## bare (110)-oriented molybdenum surface, surface Mo atom (bonded to 10 Mo, and to O of the adsorbate; 0.1 Å above the adsorbate-free surface's top heavy atom) beside intact adsorbed SiMe3(OMe), adsorbed at an areal density of 0.89/nm²
RPBE ΔSCF on r2SCAN+rVV10 geometries results
remark: its lab check passed, but had no case like this
core-level Mo 3d5/2 binding energy (from the Fermi level, calibrated to one measured line): 227.84 eV
core-level Mo 3d5/2 binding-energy shift (relative to the substrate's own line): -0.06 eV